Al5GaN6 (space group P31m), (10-10) surface, 9.4 Å film; PBEsol; surface energy 2.4 J/m2
Co2GaAs, (001) film, ca. 9 Å thick, in the ordered crystal's own setting, outermost Co sites occupied by Fe; PBE; mean distance to the nearest neighbour 2.364 Å; height between the outermost atoms 8.111 Å; distance from a replaced site to the nearest atom of the rest of the film 2.399 Å
ZnSnCTe (space group R3m); revPBE; density of states within about 0.2 eV of the Fermi level 0.117 states/eV per atom
4H-SnS2, sheet, 1-layer; r2SCAN+rVV10; electron affinity 5.2 eV [lab value: SnS2 (P-3m1): electron affinity = 4.16 eV (single crystal, 300 K, slight surface contamination, possible band bending, XPS and IPES)]